Q: What does r²SCAN give for a $\mathrm{H_{i}}^{0}$ center in HgCoC$_{4}$N$_{4}$S$_{4}$ [C2] (28-atom cell)?
A: The total magnetization of the cell is 5 μ_B and the maximum local spin moment is 2.475 μ_B.

Task: estimate the TASK result for a $\mathrm{Cu_{Hf}}$ center in cotunnite HfO$_{2}$ (25% Cu).
Answer: total magnetization of the cell 1.056 μ_B and maximum local spin moment 0.426 μ_B

Q: What does r²SCAN give for a $\mathrm{Na_{i}}^{0}$ center in Na$_{2}$Te$_{3}$Mo$_{3}$O$_{16}$ [C2] (24-atom cell) (remark: doubtful: the cell isn't fully relaxed)?
A: The total magnetization of the cell is 1 μ_B and the maximum local spin moment is 0.264 μ_B.

Q: What does LDA give for a $\mathrm{V_{S}}^{0}$ center (site 1 of 8) in Ti$_{2}$SnPtS$_{8}$ [P3m1] (36-atom cell) (remark: doubtful: the moment doesn't fit the electron count, so bands are partly filled on this k-mesh)?
A: The total magnetization of the cell is 1.674 μ_B and the maximum local spin moment is 0.482 μ_B.

Q: What does HSE06 give for Mg substituting for Si in CoNiSi [Pnma] (1 in 8) (remark: doubtful)?
A: The total magnetization of the cell is 11.74 μ_B and the maximum local spin moment is 1.589 μ_B.

Task: estimate the LDA result for a $\mathrm{Bi_{Mo}}$ center (site 3 of 3) in a sheet of ordered W$_{0.4}$Mo$_{0.6}$S$_{0.4}$Se$_{1.6}$ (1 in 6) (remark: doubtful).
Answer: total magnetization of the cell 0.922 μ_B and maximum local spin moment 0.396 μ_B

Task: estimate the PBEsol result for a $\mathrm{Sn_{Ge}}$ center (site 4 of 4) in Gd$_{2}$Ge$_{2}$O$_{7}$ [P1] (1 in 8).
Answer: total magnetization of the cell 56 μ_B and maximum local spin moment 6.888 μ_B

Q: What does r²SCAN+rVV10 give for a $\mathrm{Nb_{Pt}}$ center in L12 MnPt$_{3}$ [Pm$\bar{3}$m] (1 in 24) (remark: doubtful)?
A: The total magnetization of the cell is 35.66 μ_B.

Q: What does r²SCAN give for C substituting for N (site 1 of 4) in GaAl6N7 [Imm2] (7.14% C)?
A: The total magnetization of the cell is 0.997 μ_B and the maximum local spin moment is 0.342 μ_B.

Q: What does SOGGA11 give for a $\mathrm{V_{N}}^{0}$ center (site 3 of 8) in GaAl$_{4}$B$_{3}$N$_{8}$ [Cm] (32-atom cell)?
A: The total magnetization of the cell is 0.999 μ_B and the maximum local spin moment is 0.102 μ_B.

Q: What does r²SCAN give for Te substituting for Cl in FrCdCl3 [P63/mmc] (1 in 18)?
A: The total magnetization of the cell is 0.999 μ_B and the maximum local spin moment is 0.479 μ_B.

Q: What does PBEsol give for a $\mathrm{V_{Br}}^{0}$ center in NaO$_{2}$Br [P2$_{1}$/c] (32-atom cell) (remark: doubtful)?
A: The total magnetization of the cell is 0.500 μ_B and the maximum local spin moment is 0.163 μ_B.

Task: estimate the PBEsol result for a $\mathrm{Li_{i}}^{0}$ center in Se [P2$_{1}$2$_{1}$2$_{1}$] (32-atom cell).
Answer: total magnetization of the cell 1 μ_B and maximum local spin moment 0.351 μ_B

Task: estimate the rVV10 result for a $\mathrm{K_{Sr}}$ center in SrBi$_{2}$O$_{4}$ [C2/m] (1 in 4).
Answer: total magnetization of the cell 1 μ_B and maximum local spin moment 0.147 μ_B

Q: What does PBEsol give for a $\mathrm{Sb_{S}}$ center in Rb$_{2}$Zn$_{3}$S$_{4}$ [Ibam] (1 in 16)?
A: The total magnetization of the cell is 1 μ_B and the maximum local spin moment is 0.286 μ_B.

Task: estimate the HSE06 result for Mn substituting for Nb in cubic perovskite BaNbO3 [Pm-3m] (12.5% Mn) (remark: doubtful).
Answer: total magnetization of the cell 3.986 μ_B